[HSE06] YInSe₂ (R3̄m): computed band gap = 1.27 eV
[rVV10] Mg₃Zr₂ (R3̄m), (0001) plane strained biaxially by +2%: computed band gap = 0.00 eV
[LAK] HfZr₄Zn (P4/mmm): computed band gap = 0.00 eV
[PBEsol+DMFT] LaCoH₆ (R3̄m): computed band gap = 1.49 eV
[PBE0] Cs₂K₂OAt₂ (I4/mmm): computed band gap = 2.96 eV
[HSE06] LuCoC (P4₂/mmc): computed band gap = 0.00 eV
[HSE06] BeSe₂ (C2/m): computed band gap = 0.00 eV
[HISS] W₃V (Cmcm): computed band gap = 0.00 eV